Q: What does DFT-r2SCAN give for Ti5VNi4 (Pmma)?
A: The mean Bader effective charge QB of Ti is 1.16 e, the mean Bader effective charge QB of V is -0.51 e and the mean Bader effective charge QB of Ni is -1.33 e.

Task: estimate the r2SCAN+rVV10 result for La3Bi2Sb (Immm).
Answer: mean Bader effective charge QB of La 1.57 e, mean Bader effective charge QB of Bi -1.54 e and mean Bader effective charge QB of Sb -1.63 e

Task: estimate the DFT-r2SCAN result for AlB2-type VB2.
Answer: density of states at the Fermi energy 0.39 per eV per atom

Q: What does DFT-r2SCAN give for Hf2Pt2GaSb (I-42d)?
A: The volume is 20.4 Å3/atom.